rVV10 gives NiCl2 (No. 12) (remark: not the ground state) a ⟨dNN⟩ (Ni site, 6-fold coordination) of 2.420 Å.